Q: What does LDA give for Cd4Ag [I4/m, tetragonal]?
A: The density of states within about 0.4 eV of the Fermi level is 0.349 states/eV per atom.

Q: What does r2SCAN+rVV10+SOC give for an isolated sheet of MnSeTe (two monolayers in the same orientation, selenium above selenium)?
A: The net moment is 1.0 μB per atom.

Q: What does PBEsol give for Pt3Rh3Mg4In2 [P4/mmm, tetragonal] (1/1 superlattice)?
A: The energy of formation is -0.6 eV per atom.

Q: What does r2SCAN give for ordered NbTiMo0.5W0.5Co [Pma2, orthorhombic] (2/2 superlattice)?
A: The calculated band gap is 0.0 eV.

Q: What does PET-MAD-S 1.6 (machine-learned potential) give for MgSiAsP [P-4] (2 + 2 superlattice)?
A: The bulk modulus is 66 GPa.

Q: What does MS-PBEl give for TaW2 [Fd-3m, cubic]?
A: The density of states within about 0.4 eV of the Fermi level is 0.888 states/eV per atom.

Task: estimate the LDA result for SnAu [P6/mmm] (3 + 3 superlattice).
Answer: density of states within about 0.4 eV of the Fermi level 0.458 states/eV per atom

Task: estimate the PBEsol+DMFT result for TaNbS4 [P-3m1] (2 + 2 superlattice).
Answer: largest lasting moment of a d shell in the paramagnet 0.157 μB, largest instantaneous moment of a d shell 1.676 μB and mass enhancement of the quasiparticles 1.071

Q: What does MS1 give for PNBr2 [Cmc2_1, orthorhombic] (remark: doubtful)?
A: The mean electron mass is 1.61 electron masses.

Task: estimate the SevenNet-l3i5 (machine-learned potential) result for BaLiAgGa [P2/m] (1 + 1 superlattice).
Answer: volume 27 Å³ per atom

Task: estimate the HSE06 result for MgCN2 [R-3m, rhombohedral].
Answer: hole mass (harmonic mean over directions) 1.108 m_e

Task: estimate the r2SCAN result for ordered SrPt2Sn0.5Ge0.5Si [P-4m2, tetragonal] (1/1 superlattice).
Answer: calculated band gap 0.0 eV

Q: What does r2SCAN give for Y3PSbAs [P4/mmm, tetragonal] (1/1 superlattice)?
A: The volume is 26 Å³ per atom.

Task: estimate the PET-OMat-S (machine-learned potential) result for HfZrNb2 [Cmm2].
Answer: energy of formation 0.1 eV per atom

Task: estimate the r2SCAN result for ordered Hf0.5Ti0.5Ag [P4mm, tetragonal] (1/1 superlattice).
Answer: energy of formation -0.1 eV per atom

Q: What does HSE06 give for RbCsKCu3P2 [R3m] (1 + 1 superlattice)?
A: The volume is 27 Å³ per atom.